Calculated properties

At the PET-MAD-S 1.6 (machine-learned potential) level, Cu2BiSbS2Cl4 (Amm2) shows a wavenumber of the lowest-lying optical phonon at the Brillouin zone centre (negative if imaginary) of 38.71 cm^-1. At the r2SCAN+D3(BJ) level, triclinic C10H14O4Pt (P-1, No. 2) (2 GPa) shows a wavenumber of the lowest-lying optical phonon at the Brillouin zone centre (negative if imaginary) of 53.69 cm^-1. At the PBEsol level, tetragonal Cu2NiTi (P4/nmm, No. 129) shows a wavenumber of the lowest-lying optical phonon at the Brillouin zone centre (negative if imaginary) of 95.99 cm^-1. At the MACE-MPA-0 (machine-learned potential) level, cubic AlMoF6 (Fm-3m, No. 225) shows a wavenumber of the lowest-lying optical phonon at the Brillouin zone centre (negative if imaginary) of -72.25 cm^-1. According to MACE-MPA-0 (machine-learned potential), tetragonal NiTaSrAs2 (I-4m2, No. 119) has a wavenumber of the lowest-lying optical phonon at the Brillouin zone centre (negative if imaginary) of 68.50 cm^-1. At the PBEsol level, orthorhombic Fe3SiO (Cmcm, No. 63) shows a wavenumber of the lowest-lying optical phonon at the Brillouin zone centre (negative if imaginary) of 97.37 cm^-1. According to PET-OMat-S (machine-learned potential), hexagonal NiCrGe (P63/mmc, No. 194) (remark: not the ground state) has a wavenumber of the lowest-lying optical phonon at the Brillouin zone centre (negative if imaginary) of 55.33 cm^-1. At the PBEsol level, hexagonal Ga2SrAs2 (P63/mmc, No. 194) shows a wavenumber of the lowest-lying optical phonon at the Brillouin zone centre (negative if imaginary) of 42.83 cm^-1. At the SevenNet-0 (machine-learned potential) level, orthorhombic CoLi3C4 (Immm, No. 71) shows a wavenumber of the lowest-lying optical phonon at the Brillouin zone centre (negative if imaginary) of 167.5 cm^-1. At the PBEsol level, monoclinic Nb7Ta2 (C2/m, No. 12) shows a wavenumber of the lowest-lying optical phonon at the Brillouin zone centre (negative if imaginary) of 83.54 cm^-1. At the PBEsol level, rhombohedral NbFeBiSrO6 (R3, No. 146) shows a wavenumber of the lowest-lying optical phonon at the Brillouin zone centre (negative if imaginary) of 94.88 cm^-1. At the PBEsol level, tetragonal InLaSrO4 (I4mm, No. 107) shows a wavenumber of the lowest-lying optical phonon at the Brillouin zone centre (negative if imaginary) of -99.24 cm^-1, an average high-frequency dielectric constant of 4.567, a n∞ (orientational average) of 2.137 and a Δn (ne − no) of 0.076. According to PET-MAD-S 1.6 (machine-learned potential), tetragonal PdPt5Ti4 (P4/mmm, No. 123) has a wavenumber of the lowest-lying optical phonon at the Brillouin zone centre (negative if imaginary) of 39.63 cm^-1. At the SevenNet-l3i5 (machine-learned potential) level, orthorhombic IrFeSe3 (Cmc21, No. 36) shows a wavenumber of the lowest-lying optical phonon at the Brillouin zone centre (negative if imaginary) of 55.21 cm^-1. At the r2SCAN+D3(BJ) level, monoclinic YS2 (C2/m, No. 12) shows a wavenumber of the lowest-lying optical phonon at the Brillouin zone centre (negative if imaginary) of 87.94 cm^-1, an average high-frequency dielectric constant of 6.274 and a n∞ (orientational average) of 2.505. At the HSE06+D3(BJ) level, C2H6N10O2 (P-1) (at 6 GPa) shows a wavenumber of the lowest-lying optical phonon at the Brillouin zone centre (negative if imaginary) of 71.89 cm^-1. According to PBEsol, KGdSeS (P2/m) has a wavenumber of the lowest-lying optical phonon at the Brillouin zone centre (negative if imaginary) of 64.93 cm^-1. According to PBEsol, rhombohedral Li4NCl (R-3m, No. 166) (+3% (10-10) biaxial strain) has a wavenumber of the lowest-lying optical phonon at the Brillouin zone centre (negative if imaginary) of 118.3 cm^-1, an average high-frequency dielectric constant of 4.091 and a n∞ (orientational average) of 2.022. According to MACE-MPA-0 (machine-learned potential), trigonal Sr3In3Ge2NbO14 (P321, No. 150) has a wavenumber of the lowest-lying optical phonon at the Brillouin zone centre (negative if imaginary) of -59.66 cm^-1. According to r²SCAN, tetragonal ordered AlTe0.5S0.5 (P4/mmm, No. 123) has a wavenumber of the lowest-lying optical phonon at the Brillouin zone centre (negative if imaginary) of -211.5 cm^-1. According to MACE-MPA-0 (machine-learned potential), monoclinic Au5Ni (P2/m, No. 10) has a wavenumber of the lowest-lying optical phonon at the Brillouin zone centre (negative if imaginary) of 63.34 cm^-1. According to PET-OMat-S (machine-learned potential), Co6AgRu2Al6 (Fmmm) has a wavenumber of the lowest-lying optical phonon at the Brillouin zone centre (negative if imaginary) of 103.7 cm^-1. According to EAM (force field), PdFe4 (C2/m) has a wavenumber of the lowest-lying optical phonon at the Brillouin zone centre (negative if imaginary) of 160.2 cm^-1. At the PET-OMat-S (machine-learned potential) level, TiZrNbN2 (R3m) shows a wavenumber of the lowest-lying optical phonon at the Brillouin zone centre (negative if imaginary) of 113.7 cm^-1.